Calculated properties

1. 2H-MoS2 (P63/mmc) with Ta on 3.12% of the Mo sites (5.8×10²⁰ cm⁻³), bulk layered crystal, periodic array of neutral dopants, at the undoped r2SCAN+rVV10 lattice, no spin-orbit coupling: LAK on r2SCAN+rVV10 geometries (remark: the same calculation in HSE06 missed its lab check) hole Drude effective mass 0.855 m_0, unscreened plasma frequency 0.964 eV
2. the aqueous reaction H2O2 + Si(OH)3(OGa(OH)2(H2O)) → Ga(OH)2(OOH)(H2O) + Si(OH)4, undissociated molecules at 1 mol/L in pure water, no explicit solvent: r2SCAN-D4/SMD//B3LYP-D4 (remark: checked against only a few measurements) ΔG_rxn at 25 °C 20.6 kJ mol⁻¹
3. indium gallium oxide (amorphous, 1 In per 5 Ga), O atom (bonded to 3 Ga; 2.96 Å from the defect) at an O vacancy holding one H (charge -1; as H on metal; the missing O was bonded to 1 In and 2 Ga; nearest metals Ga at 1.6 Å, In at 1.7 Å, Ga at 2.2 Å, Ga at 3.3 Å and In at 3.4 Å): HSE06 on r2SCAN geometries (remark: such values missed their lab check; a learned potential made the glass; metals trap two of the electrons, and in HSE06 such forms are almost never as stable as charge +1; includes a lasting rearrangement of the glass) nuclear quadrupole coupling constant C_Q of ¹⁷O 5.68 MHz
4. bare Cu(111), N atom (bonded to 2 C and As, and to Cu of the surface) of intact adsorbed As(NMe2)3, coverage 1.14 per nm²: r2SCAN ΔSCF on r2SCAN+rVV10 geometries (remark: its lab check passed, but had no case like this) BE(N 1s) relative to the Fermi edge with single-line experimental calibration 398.99 eV